rVV10 run on TaVCSe2 (P3m1) finished: bulk modulus K = 69 GPa
MACE-MPA-0 (machine-learned potential) run on Ti4SiBi2 (I4/mcm) finished: bulk modulus K = 96 GPa